Within ωB97X-D3(BJ), gaseous COBr (name: bromooxocarbon) is found to have a harm. freq. (mode 1/3, ascending) of 123 1/cm, a harm. freq. (mode 2/3, ascending) of 427 1/cm and a harm. freq. (mode 3/3, ascending) of 2072 1/cm. RuO4 adsorbed on a full inhibitor layer of HCOOH (bound by HCOOH + NH2* → CHO2* + NH3; 4.3 per nm²), less one molecule per cell, on NH2/NH-terminated amorphous Si3N4 (4.3 NH2/nm², 4.3 NH/nm²) (in-plane cell area 1.16 nm², pressure of the gas 10 Pa) was studied in transition-state theory on rev-vdW-DF2//r2SCAN+rVV10 (remark: not checked against measurements; one patch of a glass that a learned potential made; the slab has a lower form; with estimated vibrations), where its log10 θ_mol,eq (fractional, non-reactive) at 250 °C equals -7.2. Within scalar-relativistic r2SCAN, an isolated neutral Fe–Tc atom pair (lowest state found, a positive value means Tc is the positive end of the dipole) is found to have a dipole moment at R = 0.25 Å of -0.87 D, a dipole moment at R = 0.3 Å of 1.07 D, a dipole moment at R = 0.35 Å of 0.40 D, a dipole moment at R = 0.4 Å of -0.14 D, a dipole moment at R = 0.45 Å of -0.26 D and a dipole moment at R = 0.5 Å of -0.10 D. the gas-phase dissociative electron attachment e⁻ + AlCl3(NMe3) → AlCl3⁻ + NMe3 was studied in PBE0-D3(BJ)//ωB97X-D3(BJ) (remark: not checked against measurements), where its thermodynamic threshold (T = 0 K) equals 0.42 eV. Within ωB97X-D3(BJ), the formation of IrH(SiH3)Cl(CO)2 from IrCl(CO)2 and SiH4 by gas-phase oxidative addition is found to have a Hirshfeld partial charge on Ir in the reaction product of 0.04 e. Within HSE06 on r2SCAN geometries, a Zn atom (neighbours O at 1.86, 1.98 and 2.05 Å; nearest metal Ga at 2.76 Å; 1.9 Å from the defect) at an O vacancy (charge +1; the missing O was bonded to 2 Ga and 1 Zn; nearest metals Ga at 1.7 Å, Zn at 1.9 Å, In at 2.8 Å, Ga at 2.8 Å and In at 3.4 Å) in amorphous-phase InGaZnO4 (remark: a learned potential made the glass; this form is never the stable one in HSE06) is found to have a Ns↑ − Ns↓ in the atom's PAW sphere of 0.030 electrons, a p-electron spin moment of the atom within its PAW sphere of 0.044 electrons and a d-projected spin population within the atomic PAW sphere of 0.020 electrons. Rh(C2H4)2(acac)(a) → Rh(C2H4)2(a) + acac(a) on rhodium(211) (acac: acetylacetonate) was studied in harmonic transition-state theory on rev-vdW-DF2 (remark: this method missed its lab check on barriers), where its log10(k1/s⁻¹), forward step, T = 200 °C equals 9.8, its log10(k1/s⁻¹), forward step, T = 300 °C equals 10.6, its log10(k1/s⁻¹), forward step, T = 400 °C equals 11.2 and its reactive sticking coefficient at 300 °C (log10) equals 0.0. the reaction Ru(CH2CHCHCH2)(PhEt)* → Ru(CH2CHCHCH2)* + PhEt* on Ru(0001) precovered with 0.6 PhEt per nm² (1.59 nm² cell, PhEt: ethylbenzene) was studied in rev-vdW-DF2, where its Ru–C distance in the transition state, breaking bond equals 2.55 Å, its magnitude of the imaginary vibrational wavenumber at the saddle point, slab kept rigid equals 89 1/cm, its Bader charge on the adsorbate in the transition state (net) equals -0.50 e and its zero-point energy correction to the forward activation energy equals -0.03 eV. the reaction CH3C(CH)N* → CH3CCH* + N* on Co/Si-terminated CoSi(100) was studied in r2SCAN+rVV10//rev-vdW-DF2 (remark: not checked against measurements; the energy of spin polarization is rev-vdW-DF2's; the slab's lower magnetic state isn't used), where its ΔE of reaction with adsorbates at infinite separation equals 0.70 eV. The H interstitial (H_i) in zinc-blende GeSi (ordered cell, defect charge +1, defect density 1e20 cm⁻³, scattering by free carriers not included) was studied in HSE06 (partly with r2SCAN force constants) + T-matrix and Boltzmann transport (remark: the same calculation in r2SCAN missed its lab check on dopants that give free carriers; the real, disordered material conducts heat much less well; rough, as an atom is too loosely held to be harmonic), where its lattice thermal conductivity at 300 K with a boundary scattering length of 20 nm equals 9.26 W/m·K, its lattice thermal conductivity at 300 K with a boundary scattering length of 100 nm equals 22.1 W/m·K and its lattice thermal conductivity at 300 K with a boundary scattering length of 1000 nm equals 46.6 W/m·K. the antipolar Pbca phase of Hf0.5Zr0.5O2 with 6.25% Ce substitution on the cation sublattice (coherent with the (111) plane of the polar phase at 0% biaxial strain, in its own most stable orientation, one SQS supercell (Hf15Zr15Ce2O64)) was studied in r2SCAN+rVV10, where its effective coordination number around O equals 3.4 and its mean bond length of oxygen atoms equals 2.149 Å. Within r2SCAN meta-GGA, Ca5Cu2Cd in I4/mcm (r2SCAN structure) is found to have a Fermi velocity averaged over the Fermi surface of 4.49 ×10⁵ m/s. An F atom (bonded to Si of the surface; one of 2 alike) of reacted F2 (split into 2 × F (on Si)) on adsorbate-free CoSi2(111) cut to expose an intact Si-Co-Si sandwich layer (θ = 0.91 nm⁻²) was studied in PBEsol ΔSCF on r2SCAN+rVV10 geometries (remark: its lab check passed, but had no case like this; other products may be lower), where its F 1s core-level binding energy relative to EF (calibrated against one experimental peak) equals 684.85 eV. An O atom (bonded to 4 Zn at 1.91 to 2.01 Å) in amorphous 1:3:2 indium-gallium-zinc oxide (undefected host, quenched structure no. 5) was studied in HSE06 on r2SCAN geometries (remark: such values missed their lab check; a learned potential made the glass), where its C_Q(¹⁷O) equals 1.98 MHz. the reaction Zr(CH3)* → Zr(CH2)* + H* on Si-terminated ZrSi2(021) (axes c < a < b) was studied in rev-vdW-DF2 (remark: this method puts whole depositions too far uphill), where its ΔE of reaction with adsorbates at infinite separation equals -0.13 eV. *CH2CH → *CH2 + *CH on the Si-terminated (110) facet of Mo3Si was studied in rev-vdW-DF2 (remark: this method missed its lab check), where its barrier height from the adsorbed reactant to the transition state equals 1.19 eV. Within r2SCAN on r2SCAN+rVV10 geometries, reacted Si2H6 (split into HOSi (with O from the slab, on Ir), 4 × H (on Ir) and SiH (on Ir and O)) on p(2×2)-O/Ir(111) (0.25 ML, fcc hollow) (θ = 0.98 nm⁻²) (remark: other products may be lower) is found to have a work function after adsorption of 5.22 eV. Within PBEsol ΔSCF on r2SCAN+rVV10 geometries, a C atom (bonded to O and 2 C) of intact adsorbed acetone on dried a-SiO2 with strained, exposed Si atoms and 1.4 free OH groups per nm² (θ = 0.69 nm⁻²) (remark: its lab check passed, but had no case like this; one small patch, and a learned potential made the glass; the surface is metastable, as it has a lower form; at best metastable, as a reacted form is lower; less sure, as electrons probably drifted into a level that the hole pulls down) is found to have a C 1s core ionization energy (relative to the vacuum level of the surface with no adsorbate, calibrated using one experimental peak) of 294.52 eV. Within RPBE//rev-vdW-DF2, the reaction iPr-amd* → CH3CH(CH2)NC(CH3)NCH(CH3)CH3* + H* on Al-terminated θ-CuAl2(001) (iPr-amd: N,N'-diisopropylacetamidinate) is found to have a barrier height from the adsorbed reactant to the transition state of 1.53 eV. the gas-phase dissociation CuCl(SMe2)⁺ → CuCl + Me2S⁺ was studied in ωB97M-V//ωB97X-D3(BJ) (remark: not checked against measurements; the double hybrid and the other functionals disagree), where its ΔE of dissociation at 0 K equals 1.45 eV. the gas-phase dissociative ionization e⁻ + TaCpCl4 → TaCpCl3⁺ + Cl + 2 e⁻ was studied in PBE0-D3(BJ)//ωB97X-D3(BJ) (remark: not checked against measurements), where its thermodynamic threshold (T = 0 K) equals 9.65 eV. Within HSE06+rVV10 on r2SCAN+rVV10 geometries, Ag adatom on a free-standing 1T-ZrS2 monolayer with a nearest-neighbour S divacancy across the layer, one vacancy in the top and one in the bottom face (remark: not checked against measurements; the empty opening is metastable) is found to have an activation energy for penetration of the sheet from the site where it lands of 1.35 eV. Within scalar-relativistic PBE0, an isolated pair of neutral Be and I atoms (lowest electronic state found, relative to the separate atoms) (remark: not checked against measurements) is found to have an interaction potential at an internuclear distance of 1 Å of 50.77 eV, an interaction potential at an internuclear distance of 1.1 Å of 34.42 eV, an interaction potential at an internuclear distance of 1.2 Å of 22.84 eV, an interaction potential at an internuclear distance of 1.3 Å of 14.53 eV, an interaction potential at an internuclear distance of 1.4 Å of 8.616 eV and an interaction potential at an internuclear distance of 1.5 Å of 4.481 eV. Within r2SCAN+rVV10 on rev-vdW-DF2 geometries, an ordered monolayer of the thiol C8H18S (R-SH → RS* + H*, R = octyl, H* on a surface anion) on clean GaN(10-10) (remark: not checked against measurements; a small difference, which magnifies errors) is found to have a grafting energy per additional molecule between grafting densities of 2.43 and 3.04 nm⁻² (negative = favourable) of -4.2 eV and a grafting energy per additional molecule between grafting densities of 3.04 and 4.06 nm⁻² (negative = favourable) of -3.3 eV. interstitial O in amorphous In-Zn oxide (In:Zn = 1:2) (at a site where it rests at charge 0 as a peroxide ion, with O bonded to Zn at 1.97 Å, In at 2.09 Å, and O bonded to Zn at 2.06 Å, Zn at 2.12 Å, Zn at 2.18 Å, Fermi level at the conduction band minimum, against ½O2) was studied in HSE06 hybrid DFT (remark: a learned potential made the glass; not checked against measurements, and a related check on crystals missed; one site in one model), where its formation energy of the defect in the 0 charge state equals 0.75 eV and its formation energy of the defect in the -2 charge state equals -0.10 eV. Within r2SCAN on r2SCAN+rVV10 geometries, an isolated slab with 12 metal-atom layers built from bulk ferroelectric Pca21 HfO2 in the (010) orientation (uncapped clean surfaces, c-axis polar) (remark: not checked against measurements) is found to have a surface energy per unit area (mean of both faces) of 2.08 J/m², an energy with respect to the bulk monoclinic (P21/c) phase of 346.3 meV per cation, a total energy of the corresponding bulk phase relative to the bulk m-phase (P21/c) of 61.7 meV per cation and an absolute vacuum-level difference between the two surfaces of 0.00 eV. the gas-phase dissociative ionization e⁻ + SbF2 → SbF + F⁺ + 2 e⁻ was studied in CCSD(T)//ωB97X-D3(BJ) (remark: not checked against measurements), where its thermodynamic threshold (T = 0 K) equals 21.83 eV. The reaction Ru(dmbd)(CO)3 → Ru(dmbd)(CO)2* + CO (Ru(dmbd)(CO)3 = tricarbonyl(2,3-dimethylbutadiene)ruthenium) on Si(100)-(2×1):H with one H per dimer atom (supercell area of 1.18 nm²) was studied in r2SCAN+rVV10 (remark: not checked against measurements), where its reaction energy from the separated reactants to the adsorbed products equals 0.32 eV, its reaction energy including product desorption, relative to the separated reactants equals 0.52 eV and its desorption energy of the gaseous by-product equals 0.20 eV. the Al + SiH3⁻ dissociation channel of gaseous Al(SiH3)⁻ was studied in ωB97M-V//ωB97X-D3(BJ) (remark: not checked against measurements), where its ΔE of dissociation at 0 K equals 1.59 eV. Within B3LYP-D4/C-PCM, the aqueous oxidation of the Si-Si bond of Si(SiH3)(SnH3)(OH)-SiH3 (a cluster model of SiGeSn) by peracetic acid (3 further explicit waters, etchant at 1 mol/L, multistep oxidation) (remark: this method missed its lab check) is found to have a ΔG at 25 °C from the lower to the upper of the two points defining the ωB97M-V barrier of 70.6 kJ/mol. the gas-phase dissociative ionization e⁻ + ZnMe(OMe) → Zn(OMe) + CH3⁺ + 2 e⁻ was studied in CCSD(T)//ωB97X-D3(BJ) (remark: not checked against measurements), where its thermodynamic threshold (T = 0 K) equals 13.12 eV. the aqueous reaction Si(NHSiH3)2(NH2)-NHSiH3 + F⁻ (Si–N cleavage, SiN_x cluster model) (3 extra explicit H2O, [etchant] = 1 M, associative pathway) was studied in ωB97M-V/SMD//B3LYP-D4 (remark: this method missed its lab check), where its E_elec(RC) rel. to isolated reactants equals -41.9 kJ/mol, its TS1 electronic energy relative to the free reactants (Si-F bond forms) equals -24.4 kJ/mol, its electronic energy ΔE of the first intermediate (an adduct) with the separated reactants as zero equals -44.2 kJ/mol, its ΔE_elec of the H-transfer transition state TS2 vs. separated reactants equals -4.8 kJ/mol, its ΔE_elec of INT2 (adduct) vs. separated reactants equals -14.7 kJ/mol and its ΔE(TS3, Si–N cleavage) relative to isolated reactants equals 1.8 kJ/mol.